Simulation summary

Compound, Theory, Remark, Result
"a-Si–Ge–O (29.7 at.% Si, 3.7 at.% Ge and 66.7 at.% O)", r2SCAN+rVV10, a learned potential made the glass; this method failed its lab check; its conductivities tend to be low, Allen-Feldman thermal conductivity (100 K) 0.449 W/(m K); Allen-Feldman thermal conductivity (150 K) 0.612 W/(m K); Allen-Feldman thermal conductivity (200 K) 0.722 W/(m K); Allen-Feldman thermal conductivity (250 K) 0.801 W/(m K); Allen-Feldman thermal conductivity (400 K) 0.942 W/(m K); Allen-Feldman thermal conductivity (500 K) 0.994 W/(m K)
"a-C:H (84 at.% C and 16 at.% H, 2.665 g/cc)", r2SCAN+rVV10, a learned potential made the glass; the glass is under strong stress; this method failed its lab check; its conductivities tend to be low, Allen-Feldman thermal conductivity (100 K) 0.429 W/(m K); Allen-Feldman thermal conductivity (150 K) 0.803 W/(m K); Allen-Feldman thermal conductivity (200 K) 1.18 W/(m K); Allen-Feldman thermal conductivity (250 K) 1.52 W/(m K); Allen-Feldman thermal conductivity (400 K) 2.28 W/(m K); Allen-Feldman thermal conductivity (500 K) 2.59 W/(m K)
"a-Ga–In–Zn–O (20.3 at.% Ga, 17.4 at.% In, 2.8 at.% Zn and 59.4 at.% O)", r2SCAN+rVV10, a learned potential made the glass; this method failed its lab check; its conductivities tend to be low, Allen-Feldman thermal conductivity (600 K) 0.888 W/(m K)
a-GeTeSe (atomic ratio Ge:Te:Se = 34:40:26), r2SCAN+rVV10, a learned potential made the glass; this method failed its lab check; its conductivities tend to be low, Allen-Feldman thermal conductivity (100 K) 0.125 W/(m K); Allen-Feldman thermal conductivity (150 K) 0.131 W/(m K); Allen-Feldman thermal conductivity (200 K) 0.133 W/(m K); Allen-Feldman thermal conductivity (250 K) 0.134 W/(m K); Allen-Feldman thermal conductivity (400 K) 0.136 W/(m K); Allen-Feldman thermal conductivity (500 K) 0.136 W/(m K)
a-GeAsSe (atomic ratio Ge:As:Se = 13:15:72), r2SCAN+rVV10, a learned potential made the glass; this method failed its lab check; its conductivities tend to be low, Allen-Feldman thermal conductivity (600 K) 0.137 W/(m K)
a-InGeSe (atomic ratio In:Ge:Se = 13:15:72), r2SCAN+rVV10, a learned potential made the glass; this method failed its lab check; its conductivities tend to be low, Allen-Feldman thermal conductivity (100 K) 0.131 W/(m K); Allen-Feldman thermal conductivity (150 K) 0.138 W/(m K); Allen-Feldman thermal conductivity (200 K) 0.141 W/(m K); Allen-Feldman thermal conductivity (250 K) 0.143 W/(m K); Allen-Feldman thermal conductivity (400 K) 0.145 W/(m K); Allen-Feldman thermal conductivity (500 K) 0.145 W/(m K)
a-SnGeSiS (atomic ratio Sn:Ge:Si:S = 9:50:11:30), r2SCAN+rVV10, a learned potential made the glass; this method failed its lab check; its conductivities tend to be low, Allen-Feldman thermal conductivity (600 K) 0.276 W/(m K)
"a-In–Si–O (34.4 at.% In, 4.7 at.% Si and 60.9 at.% O)", r2SCAN+rVV10, a learned potential made the glass; this method failed its lab check; its conductivities tend to be low, Allen-Feldman thermal conductivity (600 K) 0.792 W/(m K)
"a-Zn–Sn–In–O (15.4 at.% Zn, 13.3 at.% Sn, 11.7 at.% In and 59.6 at.% O)", r2SCAN+rVV10, a learned potential made the glass; this method failed its lab check; its conductivities tend to be low, Allen-Feldman thermal conductivity (100 K) 0.453 W/(m K); Allen-Feldman thermal conductivity (150 K) 0.593 W/(m K); Allen-Feldman thermal conductivity (200 K) 0.690 W/(m K); Allen-Feldman thermal conductivity (250 K) 0.757 W/(m K); Allen-Feldman thermal conductivity (400 K) 0.858 W/(m K); Allen-Feldman thermal conductivity (500 K) 0.887 W/(m K)
amorphous Si65La18Ti11Zr6 oxide, r2SCAN+rVV10, a learned potential made the glass; this method failed its lab check; its conductivities tend to be low, Allen-Feldman thermal conductivity (100 K) 0.373 W/(m K); Allen-Feldman thermal conductivity (150 K) 0.502 W/(m K); Allen-Feldman thermal conductivity (200 K) 0.591 W/(m K); Allen-Feldman thermal conductivity (250 K) 0.656 W/(m K); Allen-Feldman thermal conductivity (400 K) 0.771 W/(m K); Allen-Feldman thermal conductivity (500 K) 0.814 W/(m K)
"a-Si–Al–P–O (18.5 at.% Si, 10.6 at.% Al, 5.1 at.% P and 65.8 at.% O)", r2SCAN+rVV10, a learned potential made the glass; this method failed its lab check; its conductivities tend to be low, Allen-Feldman thermal conductivity (600 K) 1.09 W/(m K)
a-GeSbSeS (atomic ratio Ge:Sb:Se:S = 30:21:26:23), r2SCAN+rVV10, a learned potential made the glass; this method failed its lab check; its conductivities tend to be low, Allen-Feldman thermal conductivity (600 K) 0.180 W/(m K)